First-principles data

Q: What does B3LYP-D4/C-PCM with 12 explicit outer waters give for [Ca(C2HO4)(H2O)6]⁺ dissolved in water (dodecahedral, singlet, ligand bound by 2 carboxyl O, protonated at carboxyl O; ligand, in any protonation state: oxalate)?
A: The average bond distance between Ca and the carboxyl O of the ligand is 2.524 angstrom, the mean Ca–O(H2O) bond length is 2.498 angstrom, the hydrogen-bond number NHB (donor: solute, acceptor: outer waters) is 12 and the number of H-bonds accepted by the solute from the outer waters is 5.